Computed values

Task: estimate the PET-OMat-S (machine-learned potential) result for Ba4Sr2Ca3 (space group C2/m).
Answer: volume per atom 54.3 Å^3/atom